DFT results

According to transition-state theory on HSE06-D3(BJ)//r²SCAN+rVV10, the reaction O-H* + Hf(NMe2)4 → O-Hf(NMe2)3* + HNMe2 (Hf(NMe2)4 = tetrakis(dimethylamido)hafnium) at a full inhibitor layer of (3-aminopropyl)triethoxysilane (bound by APTES + H* → SiC7H18NO2* + C2H6O; 1.4 per nm²) on amorphous SiO₂ surface with an OH density of 4.1 nm⁻² (1.45 nm² cell, gas at 10 Pa) (remark: not checked against measurements; from a constrained structure, not a true saddle; one patch of a glass that a learned potential made; the slab has a lower form; with estimated vibrations) has a log10 of the net rate per site in s⁻¹ at 150 °C, for this reaction in the absence of competing ones of -0.9, a log10 of the net rate per site in s⁻¹ at 250 °C, for this reaction in the absence of competing ones of -1.3 and a log10 of the net rate per site in s⁻¹ at 350 °C, for this reaction in the absence of competing ones of -1.5.